{"compound": "RbBeCl3", "space_group": "C2/m", "system": "neutral Cl interstitial, 30-atom cell, from the pure elements", "method": "HSE", "E_f [eV]": 1.3}